Calculated properties

GGA-PBEsol predicts that ordered PbZr0.5Ti0.5O3 (Pmm2, orthorhombic) (+0.5% biaxial strain in the (001) plane) (remark: without LO-TO splitting) has a maximum zone-center phonon frequency (no LO-TO splitting) of 707 cm^-1.